Simulation summary

| formula | space group | method | average volume per atom [A^3/atom] |
|---|---|---|---|
| Co2GeTe5 | C2/m | r2SCAN+rVV10 | 24.5 |